Computed values

When BaPdSnSi2 (barium palladium tin silicide) [I4mm, no. 107] (+1.5% [001]/[110] shear strain) is calculated with WC, the DOS within ~0.2 eV of EF is 0.367 states/eV per atom. When Ag2 Ge1 Mg1 S1 Se3 [Cm, no. 8] is calculated with HSE06, the theoretical Eg (direct) is 1.324 eV and the orientationally averaged effective hole mass (harmonic average) is 0.410 mₑ. When alpha-AuO2F6 (pressurized to 2 GPa) is calculated with SCAN+rVV10, the largest local magnetic moment (spin contribution) is 0.441 μ_B. We ran PBEsol on Sc2AlN3 (scandium aluminum nitride) [P2/m, no. 10] and found that its volume per atom is 10 Å3/atom.